Calculated properties

Calculations on Ir3Sr2Ge in R-3m with r2SCAN meta-GGA yield a density of states at the Fermi level with spin-orbit coupling of 0.83 per eV per atom. Calculations on ordered Hf0.5Zr0.5B2 in Pmmm with r2SCAN meta-GGA yield a density of states at the Fermi level with spin-orbit coupling of 0.09 per eV per atom and a cohesion energy calculated with SO coupling of 7.13 eV atom⁻¹.